compound, case, method, remark, result
"initially bare diamond(100), with symmetric dimers (2×1), after adsorbing 15.8 HF per nm²", "reaction HF(g) → HF(surface, split or whole), 1.01 nm^2 surface supercell", rev-vdW-DF2//r2SCAN+rVV10, r2SCAN+rVV10 missed its lab check on metals; r2SCAN+rVV10's magnetism here may be an artefact, mean reaction energy (from zero up to this coverage) -1.71 eV; mean reaction energy (from 11.9 per nm² up to this coverage) -0.40 eV
"initially bare Rh(111), after adsorbing 12.1 I per nm²", "reaction I(g) → I(surface), 0.75 nm² cell", r2SCAN+rVV10, "this method missed its lab check; a rebuilt layer, which a real surface needn't reach; r2SCAN+rVV10's magnetism here may be an artefact", mean reaction energy (from zero up to this coverage) -2.29 eV
restructured C54 TiSi2(001) with 3.8 Br nm⁻² adsorbed on the initially bare surface, "reaction Br(g) → Br(surface), 1.57 nm^2 surface supercell", r2SCAN+rVV10, "not checked against measurements; a rebuilt layer, which a real surface needn't reach", mean reaction energy (from zero up to this coverage) -3.63 eV
"bare ZrO2(001) (monoclinic, rearranged, 0.9 O replaced per nm², 2 Br added per O removed)", "reaction O(surface) + 2 HBr(g) → 2 Br(surface) + H2O(g), 1.07 nm^2 surface supercell", rev-vdW-DF2//r2SCAN+rVV10, not checked against measurements, mean reaction energy (from zero up to this coverage) -2.75 eV
"F-adsorbed Ru(10-10) (θ = 26.2 F/nm², initially adsorbate-free surface)", "reaction F(g) → F(surface), 0.92 nm^2 surface supercell", RPBE//r2SCAN+rVV10, "r2SCAN+rVV10 missed its lab check; a rebuilt layer, which a real surface needn't reach; its electronic state is in doubt; r2SCAN+rVV10's magnetism here may be an artefact", mean reaction energy (from zero up to this coverage) -3.11 eV
"cubic-phase TaN (100) surface, bare before adsorption, with 15.6 × 10¹⁴ O atoms/cm² adsorbed", "reaction H2O(g) → O(surface) + H2(g), 0.77 nm^2 surface supercell", RPBE//r2SCAN+rVV10, "not checked against measurements; a rebuilt layer, which a real surface needn't reach; r2SCAN+rVV10's magnetism here may be an artefact; the slab may be too thin; the starting surface has a lower form", mean reaction energy (from zero up to this coverage) -1.29 eV
"Cl-substituted H/4H-SiC(000-1) (one H atop each outermost C, 6.1 H per nm² replaced)", "reaction H(surface) + HCl(g) → Cl(surface) + H2(g), 0.98 nm^2 surface supercell", HSE06//r2SCAN+rVV10, r2SCAN+rVV10 missed its lab check on metals; on the hexagonally stacked one of this polytype's two terraces, mean reaction energy (from zero up to this coverage) 1.21 eV; mean reaction energy (from 3.1 per nm² up to this coverage) 1.44 eV
"initially bare ZrN(100), after adsorbing 7.2 S per nm²", "reaction 1/2 S2(g) → S(surface), 0.84 nm² cell", RPBE//r2SCAN+rVV10, "not checked against measurements; a rebuilt layer, which a real surface needn't reach; the slab may be too thin", mean reaction energy (from zero up to this coverage) -1.92 eV; mean reaction energy (from 4.8 per nm² up to this coverage) -2.11 eV
"O-covered InP(110) at a coverage of 4.1 O atoms/nm², starting from the clean surface", "reaction H2O(g) → O(surface) + H2(g), 1.47 nm^2 surface supercell", HSE06//r2SCAN+rVV10, "r2SCAN+rVV10 missed its lab check on metals; a rebuilt layer, which a real surface needn't reach", mean reaction energy (from zero up to this coverage) -0.28 eV
"(010) surface of NiSi (indexed in Pnma with b as the shortest axis), initially clean, following adsorption of 10.6 nitrogen atoms per nm²", "reaction 1/2 N2(g) → N(surface), 1.13 nm^2 surface supercell", rev-vdW-DF2//r2SCAN+rVV10, "not checked against measurements; a rebuilt layer, which a real surface needn't reach; the starting surface has a lower form", mean reaction energy (from zero up to this coverage) -0.78 eV; mean reaction energy (from 7.1 per nm² up to this coverage) -0.29 eV
"reconstructed, F-bearing fluorinated wurtzite ZnO(10-10) surface with 6.0 HF/nm² adsorbed", "reaction HF(g) → HF(surface, split or whole), 1.34 nm^2 surface supercell", r2SCAN+rVV10, "not checked against measurements; a rebuilt layer, which a real surface needn't reach", mean reaction energy (from zero up to this coverage) -1.32 eV; mean reaction energy (from 4.5 per nm² up to this coverage) -1.70 eV
"SrTiO3(001) (tetragonal, TiO2-terminated), starting from the bare surface, with 7.4 O per square nanometre exchanged for 2 Cl apiece", "reaction O(surface) + Cl2(g) → 2 Cl(surface) + 1/2 O2(g), 1.21 nm^2 surface supercell", rev-vdW-DF2//r2SCAN+rVV10, "not checked against measurements; a rebuilt layer, which a real surface needn't reach", mean reaction energy (from zero up to this coverage) -0.39 eV
"Ge(110), each top Ge atom capped by one H, after adsorption of 4.4 HCl nm⁻²", "reaction HCl(g) → HCl(surface, split or whole), 1.36 nm^2 surface supercell", HSE06//r2SCAN+rVV10, "r2SCAN+rVV10 missed its lab check on metals; a rebuilt layer, which a real surface needn't reach", mean reaction energy (from zero up to this coverage) -0.08 eV; mean reaction energy (from 2.9 per nm² up to this coverage) -0.10 eV
initially clean rutile GeO2(110) with 3.7 O atoms per nm² each replaced by 2 F atoms, "reaction O(surface) + F2(g) → 2 F(surface) + 1/2 O2(g), 1.07 nm^2 surface supercell", r2SCAN+rVV10, not checked against measurements; sensitive to the slab's thickness, mean reaction energy (from zero up to this coverage) -4.60 eV
"bare buckled-dimer Si(100), p(2×2) cell, following iodine adsorption to 1.7 × 10¹⁴ cm⁻²", "reaction HI(g) → I(surface) + 1/2 H2(g), 1.18 nm^2 surface supercell", rev-vdW-DF2//r2SCAN+rVV10, r2SCAN+rVV10 missed its lab check on metals, mean reaction energy (from zero up to this coverage) -1.85 eV
"α-quartz SiO2(0001) after exchange of 3.5 O/nm² for F at a F:O ratio of 2:1, starting from the bare siloxane termination", "reaction O(surface) + 2 HF(g) → 2 F(surface) + H2O(g), 1.44 nm^2 surface supercell", RPBE//r2SCAN+rVV10, "not checked against measurements; a rebuilt layer, which a real surface needn't reach", mean reaction energy (from 2.8 per nm² up to this coverage) -1.32 eV
"S-adsorbed Ir(100) (θ = 0.9 S/nm², initially adsorbate-free surface)", "reaction H2S(g) → S(surface) + H2(g), 1.18 nm^2 surface supercell", rev-vdW-DF2//r2SCAN+rVV10, r2SCAN+rVV10 missed its lab check, mean reaction energy (from zero up to this coverage) -2.77 eV
"initially bare AlN(10-10), after adsorbing 8.6 Cl per nm²", "reaction HCl(g) → Cl(surface) + 1/2 H2(g), 0.93 nm² cell", rev-vdW-DF2//r2SCAN+rVV10, "not checked against measurements; a rebuilt layer, which a real surface needn't reach", mean reaction energy (from zero up to this coverage) -0.94 eV
"initially bare β-Si3N4(10-10), after adsorbing 3.0 HBr per nm²", "reaction HBr(g) → HBr(surface, split or whole), 1.32 nm² cell", RPBE//r2SCAN+rVV10, "not checked against measurements; a rebuilt layer, which a real surface needn't reach", mean reaction energy (from zero up to this coverage) -3.55 eV; mean reaction energy (from 2.3 per nm² up to this coverage) -3.05 eV
"I-adsorbed Au(100) (θ = 0.7 I/nm², initially adsorbate-free surface)", "reaction I(g) → I(surface), 1.34 nm^2 surface supercell", RPBE//r2SCAN+rVV10, r2SCAN+rVV10 missed its lab check, mean reaction energy (from zero up to this coverage) -1.75 eV
"initially adsorbate-free anatase TiO2(001) with 10.9 × 10¹⁴ O atoms/cm² replaced, 2 F for each O", "reaction O(surface) + 2 HF(g) → 2 F(surface) + H2O(g), 1.28 nm^2 surface supercell", (RPA+rSE)@PBEsol//r2SCAN+rVV10, "not checked against measurements; a rebuilt layer, which a real surface needn't reach; rSE may overbind here; the starting surface has a lower form", mean reaction energy (from zero up to this coverage) -1.60 eV
"F-adsorbed W(100) (θ = 2.5 F/nm², initially adsorbate-free surface)", "reaction 1/2 F2(g) → F(surface), 0.80 nm^2 surface supercell", RPBE//r2SCAN+rVV10, r2SCAN+rVV10 missed its lab check; r2SCAN+rVV10's magnetism here may be an artefact, mean reaction energy (from zero up to this coverage) -4.33 eV; mean reaction energy (from 1.2 per nm² up to this coverage) -4.39 eV
"rearranged form of fluorinated α-Al2O3(1-102), with terminal F and bridging F, after adsorbing 6.6 HF per nm²", "reaction HF(g) → HF(surface, split or whole), 1.22 nm^2 surface supercell", rev-vdW-DF2//r2SCAN+rVV10, "not checked against measurements; a rebuilt layer, which a real surface needn't reach", mean reaction energy (from zero up to this coverage) -1.15 eV; mean reaction energy (from 4.9 per nm² up to this coverage) -0.73 eV
"initially bare Pd(100), after adsorbing 0.8 Cl per nm²", "reaction 1/2 Cl2(g) → Cl(surface), 1.21 nm² cell", RPBE//r2SCAN+rVV10, r2SCAN+rVV10 missed its lab check; its electronic state is in doubt; r2SCAN+rVV10's magnetism here may be an artefact, mean reaction energy (from zero up to this coverage) -1.55 eV